According to rev-vdW-DF2, the band of the antisymmetric Mo-Cl stretch of Cl bonded to Mo (one mode per cell) at the reacting site after the step O-MoCl4* + H2O + H2O → O-MoCl3(OH)* + HCl + H2O (earlier: MoCl5 binds at O-H and loses Cl as HCl) on SiO<sub>2</sub>(101) (α-cristobalite, 4.9 single silanols/nm²) (in-plane cell area of 1.6 nm²) (remark: not checked against measurements; the product may have lower forms; less sure, as it couples to atoms that were held) has an IR intensity per cell with the field normal to the surface of 0.6 km/mol.